RPBE//rev-vdW-DF2 gives the reaction Ru(cod)(CO)3* → Ru(CO)3* + cod* on Ru(0001) precovered with 1.3 cod per nm² (1.59 nm² cell, cod: 1,5-cyclooctadiene) (remark: an adsorbed state may be short-lived; only an estimate, as no saddle converged) an activation barrier relative to the adsorbed reactant of 2.85 eV.
optB88-vdW//rev-vdW-DF2 predicts that CC(O)CHC(O)O(ads) → OC(O)CHCO(ads) + C(ads) on Rh(100) (remark: the same calculation in rev-vdW-DF2 missed its lab check) has an activation barrier relative to the adsorbed reactant of 0.95 eV.
rev-vdW-DF2 predicts that the reaction Ir(MeCp)(cod)* → Ir(cod)* + (MeCp)* on Ir(100) (cod: 1,5-cyclooctadiene) (remark: this method missed its lab check; the path may rise further; only an estimate, as no saddle converged) has an activation barrier relative to the adsorbed reactant of 0.15 eV and a transition-state energy referenced to the vapour-phase reactant of -1.55 eV.